DFT results

Compound, System, Method, Remark, Result
unsupported (111) nanosheet comprising 5 cationic layers of m-ZrO₂ (P21/c), "εxx = εyy = +3%, clean slab", r²SCAN+rVV10, not checked against measurements, "effective coordination number (ECoN) of cation layer 1, counted from the surface (average of the two surfaces) 5.2; effective coordination number (ECoN) of cation layer 2, counted from the surface (average of the two surfaces) 6.6; effective coordination number (ECoN) of cation layer 3, counted from the surface (average of the two surfaces) 6.6"
"slab model of the orthorhombic Pca21 Hf₀.₅Zr₀.₅O₂ (110) surface (free-standing, 8 cation layers)", "polarized along c, alternating planes of hafnium and zirconium, 1 oxygen per 37 Å² of each face exchanged one-to-one for NH", r²SCAN+rVV10, not checked against measurements, "effective coordination number (ECoN) of cation layer 1, counted from the surface (average of the two surfaces) 5.3; effective coordination number (ECoN) of cation layer 2, counted from the surface (average of the two surfaces) 6.5; effective coordination number (ECoN) of cation layer 3, counted from the surface (average of the two surfaces) 6.9; effective coordination number (ECoN) of cation layer 4, counted from the surface (average of the two surfaces) 6.8"
unsupported (011) nanosheet comprising 8 cationic layers of m-HfO₂ (P21/c), "εxx = εyy = -1.5%, clean slab", r²SCAN+rVV10, not checked against measurements, "effective coordination number (ECoN) of cation layer 1, counted from the surface (average of the two surfaces) 5.2; effective coordination number (ECoN) of cation layer 2, counted from the surface (average of the two surfaces) 6.1; effective coordination number (ECoN) of cation layer 3, counted from the surface (average of the two surfaces) 6.8; effective coordination number (ECoN) of cation layer 4, counted from the surface (average of the two surfaces) 6.8"